RPBE//rev-vdW-DF2 run on the reaction cyclo[CH(SiI2)CHCHCHCH]* → cyclo[CH(SiI)CHCHCHCH]* + I* on Si-terminated NbSi2(10-12) (remark: a bond is so stretched that an adsorbate may be little more than its pieces) finished: activation barrier from the adsorbed reactant = 0.08 eV
rev-vdW-DF2 run on surface reaction MoO2(NH)(ads) → MoO2N(ads) + H(ads) on the Mo/N-terminated (001) plane of β-Mo2N (remark: this method missed its lab check) finished: activation barrier from the adsorbed reactant = 1.26 eV